Compound; System; Theory; Remark; Result
amorphous In-Ga oxide (In:Ga = 2:1); "12 O atoms (those within 4 Å of the defect) at an O vacancy (charge +2; the missing O was bonded to 2 In and 2 Ga; nearest metals Ga at 2.3 Å, Ga at 2.3 Å, In at 2.4 Å, In at 2.4 Å and In at 3.6 Å)"; r²SCAN; "not checked against measurements; a learned potential made the glass; without the cell's charged background, about 0.2 eV higher per unit of positive charge"; mean initial-state O 1s binding-energy shift (relative to the same atoms without the defect) 0.32 eV
a-GaZnO (Ga:Zn = 5:1); "11 non-hydroxyl O atoms (those within 4 Å of the defect) at interstitial H (charge +1; as a hydroxyl; nearest metals Ga at 2.3 Å, Ga at 2.3 Å, Ga at 2.5 Å, Ga at 3.3 Å and Ga at 3.3 Å)"; r²SCAN; "not checked against measurements; a learned potential made the glass; without the cell's charged background, about 0.2 eV higher per unit of positive charge"; mean initial-state O 1s binding-energy shift (relative to the same atoms without the defect) 0.14 eV
a-InGaO (In:Ga = 1:5); 108 O atoms, defect-free, quenched sample 7; r²SCAN; "not checked against measurements; a learned potential made the glass"; "mean initial-state O 1s binding-energy shift (of the 55 bonded to 3 Ga, relative to the mean of all) -0.03 eV; mean initial-state O 1s binding-energy shift (of the 4 bonded to 4 Ga, relative to the mean of all) 0.09 eV; mean initial-state O 1s binding-energy shift (of the 6 bonded to 2 In and 1 Ga, relative to the mean of all) -0.27 eV; mean initial-state O 1s binding-energy shift (of the 5 bonded to 2 In and 2 Ga, relative to the mean of all) 0.10 eV; mean initial-state O 1s binding-energy shift (of the 28 bonded to 1 In and 2 Ga, relative to the mean of all) -0.03 eV; mean initial-state O 1s binding-energy shift (of the 8 bonded to 1 In and 3 Ga, relative to the mean of all) 0.27 eV"